Simulation summary

Q: What does ωB97M-V//r²SCAN+rVV10 give for the ligand transfer F* + PCl3 → Cl* + PFCl2, which hands Cl to a top Ga atom (originally bonded to 3 F and 2 O) on fluorinated β-Ga2O3(010), with 11.6 F per nm² (1.37 nm² cell) (remark: not checked against measurements; the surface is metastable, as it has a lower form)?
A: The energy of the most strongly bound state found relative to the separated reactants is -1.46 eV and the reaction energy from the deepest bound state found to the separated products is 0.73 eV.

Q: What does DFT-PBEsol give for Ag_i diffusion in zinc blende gallium monoarsenide (path: the lowest for long-range travel, charge +1)?
A: The E_m is 0.28 eV.

Q: What does r²SCAN ΔSCF on r²SCAN+rVV10 geometries give for an O atom (in C3H9O5Si; bonded to O and Si) of the adsorbed product of the step O-SiMe(OMe)2* + O3 → O-Si(OMe)2(OOOMe)* (earlier: SiMe(OMe)3 binds at O-H and loses OMe as MeOH) on α-cristobalite SiO2(101) surface with 4.9 single silanol groups per nm² (coverage 0.61 per nm²) (remark: not checked against measurements; the product may have lower forms; less sure, as electrons probably drifted into a level that the hole pulls down)?
A: The O 1s core-level shift (CLS) from O bonded to O in the free O3 molecule is -3.35 eV and the core-hole relaxation part of ΔE_B(O 1s) w.r.t. O bound to a neighbouring O in gas-phase O3 is -1.90 eV.

Task: estimate the RPBE//rev-vdW-DF2 result for the reaction SiHSi* → SiH* + Si* on Rh(100) (remark: not checked against measurements; an adsorbate has partly split).
Answer: Δ_rE for separately adsorbed species -0.13 eV

Task: estimate the RPBE + harmonic transition-state theory on rescaled r²SCAN geometries and vibrations result for B_i diffusion in orthorhombic dinickel silicide (space group Pnma) (in the slowest direction, along [100]) (remark: not checked against measurements; most of the impurity would be trapped at vacancies, so a measured diffusivity would be lower; reaching this path from the most stable site may cost more).
Answer: common logarithm of the diffusion constant in m² s⁻¹ at 100 °C -17.4, common logarithm of the diffusion constant in m² s⁻¹ at 400 °C -12.4, common logarithm of the diffusion constant in m² s⁻¹ at 800 °C -10.1, diffusion activation energy Q (from the slope of the Arrhenius plot at 400 °C) 0.83 eV and log10 D_0 (D_0 in m²/s, T = 400 °C) -6.2

Q: What does r²SCAN+rVV10 give for a slab model of the tetragonal Hf0.5Zr0.5O2 (001) surface (P42/nmc, free-standing, 6 cation layers) (indexed on a 3.6 × 3.6 × 5.2 Å cell, Hf and Zr in alternate planes, with 1 × (O replaced by NH) on each face per 26 Å² cell) (remark: not checked against measurements; it may have no barrier to the lower form; only metastable)?
A: The γ_surf (mean of both faces, relative to the crystal and free NH3 and H2O at 0 K) is 2.35 J/m2, the ΔE vs. bulk m-phase (P21/c) and free NH3 and H2O at 0 K is 720.1 meV per cation and the energy relative to the most stable structure found for this film is 11 meV per cation.

Q: What does DFT-r2SCAN give for Ti dopant at the coincident-lattice interphase boundary between Ir(111) and body-centred cubic Ta(110) (substituting on the most open Ir site, one solute atom per 0.77 nm², matched at 6:5 surface cells, rotated by 19.5°, Ta strained by 0.8% and -1.3%) (remark: not checked against measurements; an idealized interface, with no sites tried inside the Ta)?
A: The segregation energy relative to a substitutional site in bulk Ir (negative = favorable segregation) is 1.28 eV.

Task: estimate the DFT-HSE06 result for a pair made of fluorine in an interstitial position and boron on the gallium site (F_i–B_Ga) in wurtzite gallium mononitride (space group P6_3mc) (charge 0, spin 1/2, about Cs symmetry, nucleus: N with 4 Ga at 1.90 to 1.96 Å, 2.63 Å from the atom with the most spin, mean of 2 alike).
Answer: ¹⁴N A-tensor eigenvalue of smallest magnitude 5.55 MHz, principal component of A(¹⁴N) with the second-largest magnitude 5.68 MHz, largest-magnitude principal value of the ¹⁴N hyperfine tensor 11.0 MHz and core contribution to A_iso(¹⁴N) -1.43 MHz

Task: estimate the DFT-r2SCAN result for F solute at the (10-13)[1-210] STGB in hcp Ru (1.5 solute atoms per nm²) (remark: this method missed its lab check).
Answer: E_seg at the most stable site (reference: most stable site in bulk Ru, negative = bound) -1.56 eV

Task: estimate the harmonic transition-state theory on RPBE//rev-vdW-DF2 result for Ti(CH3)Cl3* → Ti(CH3)Cl2* + Cl* on Si-terminated C54-TiSi2(111) with 17.6 H/nm² preadsorbed (1.36 nm² cell) (remark: the surface itself rearranges; the layer rearranges into a higher form than its reference, and a lower one may exist; it may split as it lands; the layer has a lower arrangement that the search missed; the barrier may be far too high, as the path may not begin at the reactant's lowest pose; the saddle has no imaginary mode on a rigid slab; the search may have missed a lower arrangement of the layer; may include a further rebuilding of the surface; may be too fast, as any rise to the separated fragments isn't counted; the reactant is unbound in this method, so this means little).
Answer: log10 k_f(200 °C) in s⁻¹ 12.3, log10 k_f(300 °C) in s⁻¹ 12.7 and log10 k_f(400 °C) in s⁻¹ 12.9

Q: What does r²SCAN on HSE06 geometries give for nickel on the titanium site (Ni_Ti) in rutile (titanium(IV) oxide) (charge +1, spin 1/2, about C1 symmetry, nucleus: Ni with 6 O at 1.85 to 1.89 Å, part of the defect, 1.85 Å from the atom with the most spin) (remark: not checked against measurements; this charge is never the stable one; the ground state is unsure)?
A: The C_Q(⁶¹Ni) is -5.65 MHz.

Q: What does LAK on r²SCAN geometries give for P63mc GaN containing 2.7×10²¹ cm⁻³ of Zr_Ga substitutional defects (6.25% of Ga sites) (periodic array of neutral dopants, at the undoped r2SCAN lattice, no spin-orbit coupling) (remark: the same calculation in HSE06 missed its lab check; dopant states pin the Fermi level, so the carrier count is an estimate)?
A: The height of the Fermi level above the valence band top is 4.267 eV, the optical band gap widening is 1.792 eV, the optical m* for n-type carriers is 0.541 m0 and the bare plasma frequency ω_p is 2.08 eV.